Computed values

TaPdTe₃S [Cm], using the PtPdTe₃S cell parameters by LDA => DOS within ~0.2 eV of E_F 0.680 states/eV per atom
InGa₃P₃As [Amm2], uniaxially strained by -1% along [001] by r²SCAN => lowest optical phonon frequency at Γ (imaginary shown as negative) 62.03 cm⁻¹
In2Al3As5 [R3m] by r2SCANh+SOC => calculated minimum direct energy gap 1.590 eV
Mg3CdSSeTe2 [Cm] by rev-vdW-DF2 => m_e* 0.18 m₀
AlTe [Fm3̄m] by r²SCAN => crystallographic density D_x 5.152 g/cm^3, mean distance to the closest neighbouring atom 2.921 Å, lattice parameter a 5.841 Å, mean Al-site bond distance (CN = 6) 2.921 Å
BaSr₂Ca₃As₆ [R32] by LDA => v_t (polycrystal) 2.529 km s⁻¹, Debye temperature from elastic wave velocities 276.6 K
Rb3GaF6 [P-1] by GGA-PBEsol => lattice parameter a 6.217 Å, b-axis length 6.256 Å, cell parameter along the c axis 6.407 Å, crystallographic density D_x 4.049 g/cm^3, mean distance to the closest neighbouring atom 2.166 Å, Rb–neighbour distance averaged over the 6 closest atoms 2.819 Å
CaCdMgSi2 [I-4m2] by MS-PBEl => volume per atom 22 A^3/atom